Simulation summary

formula, symmetry, theory, first-neighbor distance r(Li–Br) [Å], first-neighbor distance r(Ag–Br) [Å], first-neighbor distance r(Pu–Br) [Å]
lithium silver plutonium bromide Li2AgPuBr8, P-1, r2SCAN+rVV10, 2.56, 2.63, 2.74